{"formula": "tetragonal strontium titanium trioxide", "case": "neutral Liᵢ, 40-atom cell, from the pure elements", "xc": "SevenNet-0 (machine-learned potential)", "formation energy [eV]": 0.84}
{"formula": "Th2Cu", "sg": "I4/mcm", "case": "neutral Cu interstitial, 24-atom cell, Th-rich", "xc": "PBEsol", "formation energy [eV]": 1.81}
{"formula": "Al₅InP₆", "sg": "P3m1", "case": "neutral V_P (site 5 of 6), 48-atom cell, from the pure elements", "xc": "r2SCAN", "formation energy [eV]": 4.59}
{"formula": "Y2Sc3InN6", "sg": "Cm", "case": "neutral In interstitial, 24-atom cell, from the pure elements", "xc": "PBE", "remark": "doubtful: it includes the strain energy of another functional's geometry", "formation energy [eV]": 11.53}
{"formula": "CdHgAsI", "sg": "R3m", "case": "neutral Hg vacancy, 28-atom cell, from the pure elements", "xc": "MACE-MPA-0 (machine-learned potential)", "formation energy [eV]": 0.77}
{"formula": "CoNi2O3", "sg": "P-3m1", "case": "neutral Co vacancy, 24-atom cell, from the pure elements", "xc": "PBEsol", "formation energy [eV]": -1.03}
{"formula": "ordered Hf₀.₂Zr₀.₆Ti₀.₂N", "sg": "R3m", "case": "neutral V_N (site 1 of 5), 40-atom cell, from the pure elements", "xc": "PET-MAD-S 1.6 (machine-learned potential)", "formation energy [eV]": 3.22}
{"formula": "red copper oxide (Cu₂O)", "sg": "Pn3̄m", "case": "neutral V_O, 24-atom cell, Cu-rich", "xc": "PET-OMat-S (machine-learned potential)", "formation energy [eV]": 0.94}
{"formula": "ordered Sn₀.₂₅Si₁.₂₅Ge₀.₅C", "sg": "P3m1", "case": "neutral Si_Ge (3-fold site), 36-atom cell, from the pure elements", "xc": "PBE", "formation energy [eV]": -0.34}
{"formula": "In3AlN4", "sg": "Pm", "case": "neutral N vacancy (site 1 of 4), 32-atom cell, from the pure elements", "xc": "PBE", "formation energy [eV]": 2.35}
{"formula": "L10 CoPt", "sg": "P4/mmm", "case": "neutral V_Pt, 32-atom cell, Co-rich", "xc": "MACE-MPA-0 (machine-learned potential)", "formation energy [eV]": 1.80}
{"formula": "ordered Cd₀.₅Zn₀.₅Te", "sg": "P3m1", "case": "neutral V_Cd, 36-atom cell, from the pure elements", "xc": "MACE-MPA-0 (machine-learned potential)", "formation energy [eV]": 1.66}